cyclo[C(CH)CCHCHCH] adsorbate on the Al-terminated (10-11) surface of Ni2Al3 by r2SCAN+rVV10//rev-vdW-DF2 (remark: the same calculation in rev-vdW-DF2 missed its lab check) => formation energy (against CH4(g) and H2(g)) 7.08 eV
adsorbed Pt atom on the Si-terminated (011) surface of PtSi (cell axes b < a < c) carrying 10.1 preadsorbed Si per nm², supercell area of 1.58 nm² by r2SCAN+rVV10//rev-vdW-DF2 (remark: the same calculation in rev-vdW-DF2 missed its lab check on clean surfaces; the surface itself rearranges) => formation energy (against Pt(s)) -1.33 eV, change in adsorption energy from the clean surface (positive if weaker) -1.84 eV
SiH3 adsorbate on Si-terminated Mo3Si(110) bearing 8.9 Cl atoms nm⁻², supercell area of 1.35 nm² by RPBE//rev-vdW-DF2 (remark: the same calculation in rev-vdW-DF2 missed its lab check on clean surfaces; the layer rearranges into a higher form than its reference, and a lower one may exist) => formation energy (against SiH4(g) and H2(g)) 1.58 eV, change in adsorption energy from the clean surface (positive if weaker) 2.25 eV
SiH3SiH2 on (CH3)3CN-precovered (2.4 nm⁻²) Si-terminated tetragonal MoSi2(112), supercell area of 1.65 nm² by RPBE//rev-vdW-DF2 (remark: the same calculation in rev-vdW-DF2 missed its lab check on clean surfaces) => formation energy (against SiH4(g) and H2(g)) 0.63 eV
O vacancy near the polar 4H-SiC/SiO2 interfaces (model 3), a-SiO2 on 4H-SiC(000-1) (carbon face), 3.1 Å from interface 2 into the amorphous layer, 2 Si neighbours, E_F at the 4H-SiC valence band maximum, O2 molecule reference by DFT-HSE06 (remark: one site in one model; not checked against measurements) => formation energy (charge 0) 5.16 eV
interstitial hydrogen close to the interface between Al2SiO5 and GaN(0001), 2.8 Angstrom into the amorphous Al2SiO5 layer from interface 2, the N-face (000-1) GaN/Al2SiO5 interface, +1 state bonded to 1 O, -1 state bonded to 1 Al, Fermi level at the top of the GaN valence band, against H2 molecules by DFT-r2SCAN (remark: one site in one model; its depth differs with its charge; not checked against measurements) => formation energy (charge -1) 2.52 eV
S_O near the amorphous SiO2/MoS2 monolayer heterointerface, 3.2 Å into the amorphous SiO2 from interface 2, at a site bonded to 2 Si, Fermi level at the VBM of monolayer MoS2, against orthorhombic S8 and O2 molecules by HISS (remark: one site in one model; not checked against measurements) => formation energy (charge 0) 3.61 eV
O adatom on Si-terminated tetragonal WSi2(112) at an O precoverage of 9.6 nm⁻², supercell area of 1.24 nm² by optB88-vdW//rev-vdW-DF2 (remark: the same calculation in rev-vdW-DF2 missed its lab check on clean surfaces; the surface itself rearranges; the layer rearranges into a lower form than its reference; the layer has a lower arrangement that the search missed; the search may have missed a lower arrangement of the layer; may include a further rebuilding of the surface) => formation energy (against H2O(g) and H2(g)) -1.66 eV
P-precovered Ir(111) (5.0 P per nm²) with adsorbed Ir(PF3)4, supercell area of 1.61 nm² by r2SCAN+rVV10//rev-vdW-DF2 (remark: the same calculation in rev-vdW-DF2 missed its lab check on clean surfaces) => formation energy (against Ir(s), HF(g), PH3(g) and H2(g)) -9.63 eV
near-interfacial V_O in an amorphous La2O3/SiO2 bilayer, both layers amorphous, a-La2O3, 4.0 Å from interface 2, 4-La-bonded site, E_F at a-La2O3 VBM, chemical potential from the O2 molecule by HISS (remark: one site in one model; not checked against measurements) => formation energy (charge 0) 6.76 eV, formation energy (charge -1) 11.61 eV
Cu(CH3C(O)CHC(CH2)O)(P(CH3)3) adsorbed on Al/Cu-terminated θ-CuAl2(101) by r2SCAN+rVV10//rev-vdW-DF2 (remark: the same calculation in rev-vdW-DF2 missed its lab check; some starts fell apart, so it may be short-lived) => formation energy (against Cu(s), CH4(g), H2O(g), PH3(g) and H2(g)) 5.02 eV
atomic Co adsorbed on Al/Co-terminated CoAl(110) precovered with 2.2 I per nm², supercell area of 0.91 nm² by rev-vdW-DF2 (remark: this method missed its lab check on clean surfaces) => formation energy (against Co(s)) 1.02 eV
C2H5 adsorbed on Ru(0001) precovered with 3.1 Me-amd per nm², 1.59 nm² cell, Me-amd: N,N'-dimethylacetamidinate by optB88-vdW//rev-vdW-DF2 (remark: the same calculation in rev-vdW-DF2 missed its lab check on clean surfaces) => formation energy (against CH4(g) and H2(g)) 1.36 eV
O vacancy near the interface of Hf0.5Zr0.5O2/SiO2 on the (001) surface of Si, 1.0 Å into the amorphous SiO2 from interface 4, the lower (001) face of Si against SiO2, at a site bonded to 2 Si, Fermi level at the VBM of Si, against O2 molecules by DFT-r2SCAN (remark: one site in one model; not checked against measurements) => formation energy (charge +1) 6.42 eV, formation energy (charge 0) 5.05 eV
Sn on Ga's site near the interface of amorphous HfO2 on amorphous InGaZnO4, 2.9 Å into the amorphous InGaZnO4 from interface 1, at a site bonded to 4 O, Fermi level at the VBM of amorphous InGaZnO4, against grey Sn and α-Ga by DFT-HSE06 (remark: one site in one model; a hybrid's energy for a metal is a doubtful reference; not checked against measurements) => formation energy (charge +1) -1.65 eV
SiH3SiHSiH3 adsorbed on Si-terminated IrSi(011) (axes b < a < c) precovered with 2.5 CH2CHCH2 per nm², supercell area of 1.57 nm² by RPBE//rev-vdW-DF2 (remark: the same calculation in rev-vdW-DF2 missed its lab check on clean surfaces; the layer rearranges into a higher form than its reference, and a lower one may exist; an adsorbate has partly split) => formation energy (against SiH4(g) and H2(g)) 0.24 eV
fluorine interstitial in a-Ga2O3, site where it relaxes to a fluoride ion in charge state -1, F coordinated to two Ga atoms at 1.86 and 1.99 Å, E_F at the CBM, relative to ½F2 by HISS (remark: a learned potential made the glass; not checked against measurements; one site in one model) => formation energy (charge -1) -4.66 eV
near-interfacial O_i defect in an a-HfO2/a-Al2O3 stack, 4.4 Å into amorphous HfO2 from interface 2, bonded to 1 Hf + 2 O at charge +2 and to 3 Hf at charge -2, E_F at the VBM of amorphous HfO2, vs O2 molecules by DFT-r2SCAN (remark: one site in one model; not converged with the cell's size; not checked against measurements) => formation energy (charge -1) 1.52 eV, formation energy (charge -2) 1.57 eV
Al(N(CH3)2)(iPr-amd) adsorbed on Al/Cu-terminated η2-CuAl(001) (axes b < c < a), iPr-amd: N,N'-diisopropylacetamidinate by RPBE//rev-vdW-DF2 (remark: the same calculation in rev-vdW-DF2 missed its lab check) => formation energy (against Al(s), CH4(g), NH3(g) and H2(g)) 9.32 eV
H interstitial near the Ge(001) interface with HfO2, 3.9 Å into the Ge from interface 1, the upper (001) face of Ge against HfO2, bonded to 1 Ge at charge +1, bonded to 1 Ge at charge -1, Fermi level at the VBM of Ge, against H2 molecules by DFT-r2SCAN (remark: one site in one model; its depth differs with its charge; not checked against measurements) => formation energy (charge -1) 1.46 eV
fluorine interstitial defect in a-Ga-Zn-O, Ga/Zn = 1/1, site where it relaxes to a fluoride ion in the -1 charge state, F coordinated to Ga (1.85 Å) and Zn (2.06 Å), Fermi level at the CBM, relative to ½F2 by HISS (remark: a learned potential made the glass; not checked against measurements; one site in one model) => formation energy (charge -1) -4.08 eV
substitutional F at the O site in amorphous InGaZnO4 quenched at 3 K/ps, O site, original bond lengths Zn–O 1.96 Å, Ga–O 2.02 Å, In–O 2.19 and 2.26 Å, E_F at the CBM, referenced to ½F2 and ½O2 by HSE06 (relaxed in HSE06) (remark: a learned potential made the glass; not checked against measurements; one site in one model) => formation energy (charge +1) -0.74 eV
CoCl adsorbed on the H-precovered (15.4 nm⁻²), Co/Si-terminated CoSi(100) surface, supercell area of 1.17 nm² by RPBE//rev-vdW-DF2 (remark: the same calculation in rev-vdW-DF2 missed its lab check on clean surfaces; the program warned about an electronic state) => formation energy (against Co(s), HCl(g) and H2(g)) -0.30 eV, change in adsorption energy from the clean surface (positive if weaker) 0.29 eV
adsorbed HCOO on Rh(211) with preadsorbed CO at 9.4 per nm², supercell area of 1.07 nm² by rev-vdW-DF2 (remark: this method missed its lab check on clean surfaces) => formation energy (against H2O(g), CH4(g) and H2(g)) 1.76 eV, change in adsorption energy from the clean surface (positive if weaker) 1.07 eV
interstitial O near the interface of Al2O3 on 4H-SiC(0001), 5.2 Å into the amorphous Al2O3 from interface 2, the C face, (000-1), of 4H-SiC against Al2O3, bonded to 2 Al at charge 0, bonded to 3 Al at charge -2, Fermi level at the VBM of 4H-SiC, against O2 molecules by HISS (remark: one site in one model; the defect moves or rebonds away from this site; not checked against measurements) => formation energy (charge 0) 0.35 eV
In-site vacancy near the interface of HfO2 atop In-terminated InAs(001), 6.7 Å into the InAs from interface 2, the lower cation-terminated (001) face of InAs against HfO2, at a site bonded to 4 As, Fermi level at the VBM of InAs, against tetragonal In by DFT-HSE06 (remark: one site in one model; a broken-symmetry spin state; a hybrid's energy for a metal is a doubtful reference; not checked against measurements) => formation energy (charge -1) 4.06 eV
substitutional In on an Hf site near the amorphous HfO2/amorphous InGaZn4O7 interface, 0.6 Å into amorphous HfO2 from interface 2, site bonded to 7 O, E_F at the VBM of amorphous InGaZn4O7, vs tetragonal In and hcp Hf by DFT-r2SCAN (remark: one site in one model; not converged with the cell's size; not checked against measurements) => formation energy (charge +1) 6.85 eV, formation energy (charge 0) 7.68 eV, formation energy (charge -1) 7.95 eV
SiH3SiH2SiH2 adsorbed on the I-precovered Si-terminated C54-TiSi2(111) surface (5.9 I/nm²), supercell area of 1.36 nm² by r2SCAN+rVV10//rev-vdW-DF2 (remark: the same calculation in rev-vdW-DF2 missed its lab check on clean surfaces; the surface itself rearranges; an adsorbed state may be short-lived; the layer has a lower arrangement that the search missed) => formation energy (against SiH4(g) and H2(g)) -0.44 eV, change in adsorption energy from the clean surface (positive if weaker) 0.36 eV
O vacancy near the SiO2/Si0.75Ge0.25(110) interface, with Si0.75Ge0.25 strained to Si, depth 2.6 Å in a-SiO2 from interface 2, 2-fold Si-coordinated site, E_F = E_V(Si0.75Ge0.25), O2 molecule as reference by DFT-HSE06 (remark: one site in one model; the carrier is trapped on other atoms nearby; its rebonding leaves an atom further out short of a bond; not checked against measurements) => formation energy (charge +1) 6.34 eV
atomic hydrogen on the aluminum/scandium-terminated Al3Sc(111) surface precovered with iodine at 5.2 atoms/nm², supercell area of 1.16 nm² by r2SCAN+rVV10//rev-vdW-DF2 (remark: the same calculation in rev-vdW-DF2 missed its lab check on clean surfaces) => formation energy (against H2(g)) -0.40 eV, change in adsorption energy from the clean surface (positive if weaker) 0.10 eV
O interstitial in amorphous In-Ga-Zn-O (In:Ga:Zn = 2:3:1), where, in charge state 0, a peroxide bond joins an O bound to Ga (1.97 Å) and In (2.33, 2.57 Å) with an O bound to In (2.28, 2.43 Å), E_F at the conduction band bottom, referenced to half the energy of O2 by DFT-HSE06 (remark: a learned potential made the glass; not checked against measurements, and a related check on crystals missed; a single hole may be bound too weakly; one site in one model) => formation energy (charge -1) 0.04 eV
Hf(CH3NCH2)(N(CH3)2)2Cp adsorbed on Si-terminated HfSi(210) (axes b < c < a) by r2SCAN+rVV10//rev-vdW-DF2 (remark: the same calculation in rev-vdW-DF2 missed its lab check) => formation energy (against Hf(s), CH4(g), NH3(g) and H2(g)) 8.41 eV